Calculated properties

## Rb2MnCl5Br in I4mm, neutral Cl-on-Br antisite, 36-atom cell, from the pure elements
SCAN+rVV10 results
remark: doubtful: it includes the strain energy of another functional's geometry
defect formation energy: -0.35 eV

## kagome-staircase Ni<sub>3</sub>V<sub>2</sub>O<sub>8</sub>, point defect Zr<sub>V</sub>, 1/4 substitution
r2SCAN results
a-axis lattice constant: 5.887 Å
unit-cell parameter b: 11.50 Å
c: 8.296 Å
avg. dopant–NN distance (4 neighbors): 1.973 Å
change in cell volume per atom: 2.562 %

## Y<sub>3</sub>TaO<sub>7</sub> in P-1, point defect N<sub>O</sub> (site 1 of 7), 1/28 substitution
r2SCAN+D3(BJ)-ATM results
total spin magnetic moment of the cell: 1 μ_B
maximum spin magnetic moment on a single atom: 0.695 μ_B

## Ir<sub>3</sub>Co in I4/mmm
r2SCAN results
a-axis lattice constant: 3.804 Å
c: 7.493 Å
ρ: 19.46 g cm⁻³
average nearest-neighbor distance: 2.670 Å
minimum nearest-neighbour distance: 2.670 Å

## Ru3Co4Rh in Pmm2
MACE-MPA-0 (machine-learned potential) results
Voigt–Reuss–Hill shear modulus: 119.0 GPa
E<sub>Hill</sub>: 305.6 GPa
ω<sub>max</sub>(Γ) of the simulation cell: 227.6 1/cm
mixing energy relative to Ru<sub>3</sub>Rh<sub>5</sub> and Ru<sub>3</sub>Co<sub>5</sub> in the Pmm2 structure: 3.676 meV atom⁻¹
VRH Poisson's ratio: 0.285
longitudinal wave velocity of the polycrystalline aggregate: 6.093 km s⁻¹

## La<sub>2</sub>PbSnO<sub>6</sub> in R3
r2SCAN results
average volume per atom: 16.2 Å3/atom

## CeNbO4 in I41/a, (001) surface, 11.2 Å film
r2SCAN results
remark: doubtful: it includes the strain energy of another functional's geometry
surface energy per unit area: 0.48 J/m2

## Ti<sub>2</sub>Si<sub>3</sub>C<sub>5</sub> in I-4m2, point defect B<sub>C</sub> (next to 2 Si and 2 Ti), 1/25 substitution
r2SCAN results
calculated largest energy gap near the Fermi level: 0.491 eV
calculated highest occupied to lowest unoccupied eigenvalue gap: 0.491 eV